First-principles data

* amorphous In-Ga oxide (In:Ga = 1:2), O atom (bonded to 2 In and 1 Ga; 3.94 Å from the defect) at an O vacancy holding two H (charge 0; as two H on metals; the missing O was bonded to 3 Ga; nearest metals Ga at 1.9 Å, Ga at 2.3 Å, Ga at 2.4 Å, Ga at 2.9 Å and Ga at 3.0 Å): DFT (r2SCAN) (remark: not checked against measurements; a learned potential made the glass; with the core hole its sign may differ) initial-state O 1s binding energy relative to the average for oxygen in the defect-free film -0.41 eV, O 1s BE shift (initial state only, same atom, defective minus pristine) -0.09 eV
* the transition state of the gas-phase protolysis Ti(CH3)Cl3 + HI → Ti(CH3)Cl2I + HCl, singlet path: ωB97X-D3(BJ) magnitude of the imaginary wavenumber 542 cm^-1, total Hirshfeld charge of the reactant 1 fragment -0.11 e
* Al(Me-amd)(C2H5)2 surface species on Al/Co-terminated CoAl(110), Me-amd: N,N'-dimethylacetamidinate: detailed balance with unit sticking on rev-vdW-DF2 (remark: this method missed its lab check on binding energies) desorption rate constant at 200 °C, log10(k/s⁻¹) 0.9
* beta-Si3N4 (P63/m, #176), Si_N-Ge_Si complex, Cs geometry, charge q = +2: HSE06 at r²SCAN's lattice interatomic distance d_Si–N from the defect Si, averaged over 3 adjacent N atoms 1.704 Å
* RhAl (Pm-3m), interstitial He, most stable site, He next to 1 Al and 1 Rh: DFT (r2SCAN) (remark: rough, from a coarse k-mesh) relaxation volume ΔV_rel 9.9 Å³
* gallium zinc oxide (amorphous, 2 Ga per 1 Zn), O atom (bonded to 2 Ga and 1 Zn; 3.02 Å from the defect) at interstitial H (charge -1; as H on metal; nearest metals Zn at 1.7 Å, Ga at 1.7 Å, Ga at 2.8 Å, Ga at 3.0 Å and Ga at 3.4 Å): HSE06 on r²SCAN geometries (remark: such values missed their lab check; a learned potential made the glass; usually not the lowest form at this charge) C_Q(¹⁷O) 5.14 MHz
* HfO2 (polar orthorhombic, No. 29) doped with Ca and Ta on 6.25% and 12.5% of the cation sites respectively, zero external stress, one Hf26Ta4Ca2O64 SQS supercell, one domain, index 1 for the long axis and 3 for the polar axis, pointing along P relative to fluorite: DFT (r2SCAN) (remark: not checked against measurements; the atoms moved further after the cell was relaxed, which leaves some stress) stress-form piezoelectric constant (e33) -1.53 C/m², stress-form piezoelectric constant (e31) -2.18 C/m², stress-form piezoelectric constant (e32) -1.55 C/m², stress-form piezoelectric constant (e15) -0.24 C/m², stress-form piezoelectric constant (e24) 0.77 C/m²
* C_Si near the HfO2/Si(001) interface, 3.2 Å inside the Si from interface 1, where its top (001) surface meets HfO2: TASK (remark: one site in one model; shallow levels aren't counted) single stable charge state over the full range of EF in the Si gap 0.00 e
* (110) face of bare tungsten, ordered monolayer of the carboxylic acid C13H23F3O2 (R-COOH → RCOO* + ½ H2, R = 12,12,12-trifluorododecyl), surface density 4.72 molecules per nm², 1 in each cell: optB88-vdW on rev-vdW-DF2 geometries (remark: this kind of calculation missed its lab check; such changes were mostly too negative; noisy by about 0.05 eV; a carboxylate has bent over, and binds through its carbon too) ΔΦ 0.35 eV
* single adatom of Ru at a step of type A (square microfacet) on Ru(0001), its edge row having Al in every third site: DFT (PBEsol) (remark: the same calculation in r2SCAN+rVV10 missed its lab check on barriers; the added element's arrangement is assumed) step-edge (Ehrlich–Schwoebel) barrier for interlayer exchange, descent saddle minus terrace saddle -0.054 eV
* amorphous InGaZnO_x (In/Ga/Zn molar ratio 10/1/1), O atom (bonded to 3 In and 1 Ga; 3.93 Å from the defect) at an O vacancy with one H 2.6 Å away (charge -1; as H on metal; the missing O was bonded to 3 In; the metals nearest to the vacant site are In at 1.9 Å, In at 2.2 Å, In at 2.3 Å, In at 2.9 Å and Zn at 3.2 Å): LAK on r²SCAN geometries (remark: such values missed their lab check; a learned potential made the glass; it may ionize in a larger cell; metals trap two of the electrons, and in HSE06 such forms are almost never as stable as charge +1) C_Q(¹⁷O) 1.62 MHz
* monoclinic HfO2 (P21/c, #14), In_Hf-C_O complex, charge 0, spin 1/2, on the O site with 3 Hf at a mean 2.08 Å, about C1 symmetry, nucleus: Hf with 7 O at 2.04 to 2.26 Å, 3.02 Å from the atom with the most spin: r²SCAN on HSE06 geometries integrated spin magnetization in the atom's Voronoi volume 0.011 electrons